First-principles data

r2SCAN+U run on Sr5Ca3Mn5Ti3O24 (P1) finished: formation energy = -2.87 eV/atom